First-principles data

With PBEsol, we obtain for monoclinic ScNa2PSe2S2 in P2/m an average electron effective mass of 0.25 mₑ.
With r2SCAN, we obtain for tetragonal ZnAlMn2 in P4/mmm an E_form of -0.2 eV atom⁻¹.
Calculations on trigonal Sn2NbS5Se in P3m1 ([11-20] axis strained by -2.25%, remaining dimensions unchanged) with TM yield an electronic density of states near the Fermi level (within about 0.2 eV) of 0.258 states/eV per atom.
Calculations on calcite-type FeBO3 in R-3c (-1% uniaxial strain along [0001]) with PBEsol yield a reciprocal of the direction-averaged inverse hole effective mass of 0.866 mₑ, a max. atomic spin moment ms of 3.799 μ_B, an E(ε) − E(0) of 0.601 meV per atom and an applied uniaxial stress (σ > 0 for tension) of -1.868 GPa. As measured, unstrained FeBO3 (R-3c) has an ordered moment of 4.7 μB (for Fe, 77 K).
Calculations on cubic Pt4RuTa in F-43m with HSE06 yield a spin polarisation near the Fermi level of -24.20 % and a max. atomic spin moment ms of 2.027 μ_B.
With PBEsol, we obtain for tetragonal IrErSi3 in I4mm a cell volume per atom of 17 Å³/atom.
Calculations on FePtSi in P63/mmc with PBEsol yield a cell volume per atom of 13 Å³/atom.
Calculations on PbCdSe2 in I-42d with HSE06 yield a computed min. direct gap of 2.200 eV.